First-principles data

crystal  symmetry  case  theory  remark  result
Sn3S2Se4  P3m1  +1.5% [1-100] uniaxial strain, lateral dimensions fixed  PBE+D3(BJ)  -  hole eff. mass (directional harmonic avg.) 0.710 mₑ; strain energy 1.786 meV atom⁻¹; uniaxial stress σ (positive in tension) 1.575 GPa
Fe3Ge  Pm-3m  -  DFT-PBE  -  Debye temperature derived from elastic moduli 421.4 K
CrFe2Al  Fm-3m  -  DFT-PBEsol  -  enthalpy of formation -0.2 eV atom⁻¹
ZrCo2PbO6  P4/mmm  -  WC  doubtful  largest local spin magnetic moment μ_spin 0.001 Bohr magnetons
MoSiC2  Amm2  ordered, space group Pm, 67% unlike pairs  DFT-r2SCAN  -  electronic DOS in a window of about ±0.4 eV centered on the Fermi energy 0.636 states/eV per atom; energy relative to the ordered R3m structure 145.9 meV atom⁻¹
magnesium scandium sulfide thiospinel  -  (001) in-plane biaxial strain of +1.5%  DFT-PBEsol  -  strain energy 1.911 meV atom⁻¹; mean biaxial stress (tension positive) 0.983 GPa
Sn2TiS4Se2  P3m1  strained +6.75% in shear between [1-100] and [0001]  HSE03  -  calculated E_g (direct) 0.876 eV
Ag3CsO2  P-3m1  +1.6% biaxial strain in (0001), no Poisson relaxation  HSE06@PBE  -  calculated electronic band gap 2.6 eV
ZrHf2S6  R-3  +2% biaxial strain in (0001), no Poisson relaxation  HSE06@PBE  -  calculated E_g (direct) 2.562 eV
Pb2OS  R-3m  -  MACE-MPA-0 (machine-learned potential)  -  enthalpy of formation -0.7 eV atom⁻¹
CoPt2Ni3  Cm  +2.4% biaxial strain in the (100) plane  DFT-PBEsol  -  average volume per atom 12 A^3/atom
klockmannite CuSe  P63/mmc  +2% uniaxial strain along [0001]  DFT (LDA)  -  electronic DOS in a window of about ±0.4 eV centered on the Fermi energy 0.324 states/eV per atom